Computed values

RPBE run on NH2 on unpassivated, bare Ru(0001), molecular adsorbate, areal density 0.99 nm⁻² finished: min. d(N–Ru), adsorbate N to surface Ru = 2.13 Å